Calculated properties

* monoclinic ordered Hg<sub>0.5</sub>Zn<sub>0.5</sub>Se<sub>0.5</sub>Te<sub>0.5</sub> [P2, monoclinic], -1.5% (001) biaxial strain: DFT-PBEsol E<sub>strain</sub> 2.433 meV/atom, average of the two in-plane principal stresses (tension taken as positive) -1.015 GPa
* W5Mo2 [Fmmm], +2.4% uniaxial strain along [010]: MACE-MPA-0 (machine-learned potential) E<sub>strain</sub> 9.977 meV/atom, longitudinal stress in uniaxial tension (+) or compression (−) 8.265 GPa
* TaNbAsP [Imm2], +1.6% uniaxial strain along [010], other dimensions held: PET-OMat-S (machine-learned potential) E<sub>strain</sub> 3.880 meV/atom, longitudinal stress in uniaxial tension (+) or compression (−) 4.535 GPa
* orthorhombic Pb<sub>2</sub>SiC [Pmm2, orthorhombic], -1.2% uniaxial strain parallel to [001]: rev-vdW-DF2 (remark: doubtful) E<sub>strain</sub> 0.181 meV/atom
* MoCo2B4 [Immm], -3% uniaxial strain along [001], other dimensions held: PET-OMat-S (machine-learned potential) E<sub>strain</sub> 15.62 meV/atom, longitudinal stress in uniaxial tension (+) or compression (−) -21.05 GPa
* monoclinic Pd<sub>3</sub>CoSi<sub>4</sub> [Pm, monoclinic], +2.4% (001) biaxial strain: PET-MAD-S 1.6 (machine-learned potential) E<sub>strain</sub> 11.79 meV/atom, average of the two in-plane principal stresses (tension taken as positive) 5.496 GPa
* orthorhombic ordered In<sub>0.5</sub>Ga<sub>0.5</sub>As<sub>0.5</sub>Sb<sub>0.5</sub> [Pmm2, orthorhombic], ε = -2.25% along [010], all other strain components zero: BLYP E<sub>strain</sub> 4.067 meV/atom, longitudinal stress in uniaxial tension (+) or compression (−) -1.841 GPa
* tetragonal Al<sub>2</sub>NiCo [P4/mmm, tetragonal], sheared by +4.5% between the [100] and [001] axes: SevenNet-l3i5 (machine-learned potential) E<sub>strain</sub> 6.506 meV/atom, shear component of the stress tensor 3.923 GPa
* monoclinic Ga<sub>4</sub>In<sub>2</sub>PAs<sub>5</sub> [Pm, monoclinic], +1.6% (001) biaxial strain: DFT-PBE E<sub>strain</sub> 4.792 meV/atom, average of the two in-plane principal stresses (tension taken as positive) 1.925 GPa
* orthorhombic W<sub>3</sub>NbC<sub>2</sub>N<sub>2</sub> [Pmm2, orthorhombic], +1% (001) biaxial strain: PET-OMat-S (machine-learned potential) E<sub>strain</sub> 5.279 meV/atom, average of the two in-plane principal stresses (tension taken as positive) 7.823 GPa
* monoclinic ordered AlTa<sub>0.5</sub>Nb<sub>0.5</sub>O<sub>4</sub> [Cm, monoclinic], -2% (001) biaxial strain: PET-MAD-S 1.6+D3(BJ) (machine-learned potential) E<sub>strain</sub> 9.181 meV/atom, average of the two in-plane principal stresses (tension taken as positive) -6.152 GPa
* tetragonal RuTiPb<sub>2</sub>O<sub>6</sub> [I4/m, tetragonal], -0.8% uniaxial strain parallel to [001]: SevenNet-0 (machine-learned potential) E<sub>strain</sub> 0.400 meV/atom, longitudinal stress in uniaxial tension (+) or compression (−) -1.291 GPa
* rhombohedral Bi<sub>3</sub>SbTe<sub>6</sub> [R3m, rhombohedral], -1.6% (0001) biaxial strain: PBE+D3 E<sub>strain</sub> 3.840 meV/atom, average of the two in-plane principal stresses (tension taken as positive) -1.130 GPa
* tetragonal Zn<sub>2</sub>AgCo [P4/mmm, tetragonal], -1% (001) biaxial strain: PET-MAD-S 1.6 (machine-learned potential) E<sub>strain</sub> 0.536 meV/atom, average of the two in-plane principal stresses (tension taken as positive) -0.670 GPa
* CuSnZn2O4 [C2/m], -0.75% biaxial strain in the (001) plane: PET-OMat-S (machine-learned potential) E<sub>strain</sub> 0.640 meV/atom, average of the two in-plane principal stresses (tension taken as positive) -1.025 GPa
* monoclinic NbFeSe<sub>4</sub> [Cm, monoclinic], +1% (100) biaxial strain, out-of-plane dimension fixed: DFT (LDA) (remark: doubtful: it includes the strain energy of another functional's geometry) E<sub>strain</sub> 4.127 meV/atom
* GeSe, two-dimensional crystal, +1.6% in-plane uniaxial strain perpendicular to the shortest lattice vector: PET-OMAD-S (machine-learned potential) E<sub>strain</sub> 1.459 meV/atom, 2D uniaxial stress σ (positive in tension) 0.511 N/m
* tetragonal Al<sub>10</sub>AgCuNb<sub>2</sub>Ta<sub>2</sub> [I4/mmm, tetragonal], +3% (001) biaxial strain, out-of-plane dimension fixed: DFT-PBE E<sub>strain</sub> 25.66 meV/atom, average of the two in-plane principal stresses (tension taken as positive) 8.051 GPa
* trigonal GeSSe [P3m1, trigonal], -2.4% (0001) biaxial strain: PBE+D3 E<sub>strain</sub> 11.19 meV/atom, average of the two in-plane principal stresses (tension taken as positive) -3.513 GPa
* rhombohedral ordered InP<sub>0.5</sub>Sb<sub>0.5</sub> [R3m, rhombohedral], sheared by +3% between the [1-100] and [11-20] axes: DFT-r2SCAN E<sub>strain</sub> 2.128 meV/atom, shear component of the stress tensor 0.797 GPa
* orthorhombic Hf<sub>3</sub>NbO<sub>8</sub> [C222, orthorhombic], ε = +2.4% along [100], all other strain components zero: PET-MAD-S 1.6 (machine-learned potential) E<sub>strain</sub> 6.667 meV/atom, longitudinal stress in uniaxial tension (+) or compression (−) 6.315 GPa
* NbVS<sub>4</sub>, two-dimensional crystal, uniaxial Δa/a<sub>0</sub> = -2%, with a the shortest lattice vector: DFT (LDA) (remark: doubtful) E<sub>strain</sub> 3.649 meV/atom, 2D uniaxial stress σ (positive in tension) -2.125 N/m
* TiO2 [P3121], +1.5% uniaxial strain along [0001], other dimensions held: Buckingham (force field) E<sub>strain</sub> 1.409 meV/atom, longitudinal stress in uniaxial tension (+) or compression (−) 1.398 GPa
* Nb3Mo5N8 [Cm], +0.8% uniaxial strain along [100]: PET-MAD-S 1.6 (machine-learned potential) E<sub>strain</sub> -2.620 meV/atom, longitudinal stress in uniaxial tension (+) or compression (−) -1.449 GPa
* rhombohedral Ge<sub>2</sub>BiSbTe<sub>5</sub> [R3m, rhombohedral], -0.8% (0001) biaxial strain: DFT (LDA) E<sub>strain</sub> 1.045 meV/atom, average of the two in-plane principal stresses (tension taken as positive) -0.715 GPa
* Sc3RuC4 [Immm], -3% biaxial strain in the (001) plane, other dimensions held: PET-MAD-S 1.6 (machine-learned potential) E<sub>strain</sub> 28.02 meV/atom, average of the two in-plane principal stresses (tension taken as positive) -14.09 GPa
* trigonal ordered GaTe<sub>0.25</sub>Se<sub>0.5</sub>S<sub>0.25</sub> [P3m1, trigonal], -4.5% (0001) biaxial strain, out-of-plane dimension fixed: PET-MAD-S 1.6+D3(BJ) (machine-learned potential) E<sub>strain</sub> 42.89 meV/atom, average of the two in-plane principal stresses (tension taken as positive) -6.735 GPa
* half-Heusler NiHfSi, -1.5% (001) biaxial strain: DFT-PBE E<sub>strain</sub> 7.068 meV/atom, average of the two in-plane principal stresses (tension taken as positive) -4.691 GPa
* Mg3GeO4 [Cm], -3% biaxial strain in the (010) plane: rev-vdW-DF2 E<sub>strain</sub> 13.10 meV/atom, average of the two in-plane principal stresses (tension taken as positive) -6.759 GPa
* rhombohedral ordered Sn<sub>0.125</sub>Si<sub>0.875</sub> [R3, rhombohedral], -4.5% (11-20) biaxial strain: GFN1-xTB (tight binding) E<sub>strain</sub> 43.83 meV/atom, average of the two in-plane principal stresses (tension taken as positive) -7.422 GPa
* cubic CdSe [F-43m, cubic], sheared by +0.75% between the [001] and [110] axes: Stillinger-Weber (force field) E<sub>strain</sub> 0.174 meV/atom, shear component of the stress tensor 0.268 GPa
* CuI, two-dimensional crystal, +3% in-plane uniaxial strain perpendicular to the shortest lattice vector: DFT-PBE E<sub>strain</sub> 2.741 meV/atom, 2D uniaxial stress σ (positive in tension) 0.755 N/m